[LDA] 3R-MoSe2 (space group R3m) (remark: doubtful: it includes the strain energy of another functional's geometry): formation energy = -0.72 eV per atom [experiment: MoSe2 (P63/mmc): formation enthalpy -234.4 kJ/mol (298 K, fluorine combustion calorimetry)]
[PBE] LiNbO3-type ScFeO3 (space group R3c), Fe_Sc^× center, 40-atom cell: net spin moment of the cell = 5 μB, largest spin moment on one atom = 3.784 μB
[HSE06@PBE] GaAlN2(100) slab (space group Pmn21), 4.8 Å film: theoretical band gap = 2.75 eV
[PBE] Al3NPAs(11-20) slab (space group P3m1), 5.5 Å film: electron affinity = 4.44 eV